Calculated properties

Q: What does GGA-PBEsol give for Al3 In2 N7 Sc2 (Cm) ((001) plane strained biaxially by -2.25%) (remark: doubtful)?
A: The longest In–neighbour distance in the first coordination sphere is 2.351 angstrom.